Formula & Symmetry & Case & Functional & Remark & Result \\
\hline
ordered Cd$_{0.5}$Hg$_{0.25}$Zn$_{0.25}$S$_{0.75}$Se$_{0.25}$ & Pm & - & TASK & - & calculated electronic band gap 1.81 eV \\
ordered In$_{0.75}$Al$_{0.25}$As$_{0.25}$Sb$_{0.75}$ & R3m & - & PBEsol & - & ΔH$_f$ -0.10 eV per atom \\
LiIn$_3$Sb$_2$Te$_2$ & P$\bar{4}$m2 & - & r2SCAN0 & - & calculated electronic band gap 1.75 eV \\
Ga$_4$AlAs$_2$N$_3$ & P1 & - & PET-OMat-S+D3(BJ) (machine-learned potential) & - & longitudinal sound velocity v$_l$ (polycrystalline) 6.143 km/s; polycrystalline transverse sound velocity 3.559 km/s; θ$_D$ from the mean sound velocity 477.0 K \\
MgScZr & P3m1 & - & LDA & - & electronic DOS in a window of about ±0.2 eV centered on the Fermi energy 1.187 states/eV per atom \\
ordered Be$_2$Zr$_{0.5}$Ti$_{0.5}$ & Immm & -1% equibiaxial strain in (001) & r2SCAN & - & lowest q = 0 optical phonon frequency ν$_{opt}$ (minus sign if imaginary) 90.86 cm-1 \\
Cd$_3$MoN$_4$ & Pmn2$_1$ & - & PBEsol & doubtful & harmonic average of the effective mass of holes over crystal directions 1.309 mₑ \\
ordered Zr$_{0.5}$Ti$_{0.5}$TaMo$_3$ & Amm2 & -1% equibiaxial strain in (001) & r2SCAN & - & d$_{max}$ from Mo to its first coordination shell 3.279 angstrom; ε$_⊥$ (normal to the (001) plane) 0.990 % \\
Zn$_3$NCl$_2$I & Pm & - & DD-r2SCANH & - & calculated lowest direct bandgap 3.345 eV \\
double perovskite Sr$_2$AlTaO$_6$ & Fm$\bar{3}$m & - & SCAN+rVV10 & - & atomic volume 11.7 Å^3/atom \\
KAsS2 & P-3m1 & - & PET-OMat-S+D3(BJ) (machine-learned potential) & - & lowest q = 0 optical phonon frequency ν$_{opt}$ (minus sign if imaginary) 21.18 cm-1 \\
ordered Mg$_{0.25}$Cd$_{0.5}$Zn$_{0.25}$S & P$\bar{4}$2m & - & PBEsol & - & single-crystal elastic constant C13 56.20 GPa; single-crystal elastic constant C33 78.37 GPa; single-crystal elastic constant C44 30.37 GPa; Poisson's ratio (Hill) 0.354; longitudinal sound velocity v$_l$ (polycrystalline) 4.756 km/s; polycrystalline transverse sound velocity 2.260 km/s \\